First-principles data

formula; case; theory; remark; d(Rh–H) in the adsorbate [Å]
RhH(PF3)4 adsorbed on Rh(111) precovered with 5.7 NH per nm²; 1.57 nm² cell; rev-vdW-DF2; an adsorbed state may be short-lived; 1.85